Calculated properties

compound & space group & system & method & remark & segregation energy at the lowest-energy site in the fault (negative = bound) [eV] \\
\hline
Ga1 N1 & P6$_3$mc, No. 186 & interstitial Cu at the inversion domain boundary of the type IDB* on (10-10), defect charge of +1 & r2SCAN & not checked against measurements & -1.018 \\